We ran PBEsol on AlAsInP (R3m) (remark: without LO-TO splitting) and found that its highest zone-center phonon is 377 cm⁻¹. When BeO₂Zn (I-42d) is calculated with PBE (remark: without LO-TO splitting), the highest zone-center phonon is 688 cm⁻¹.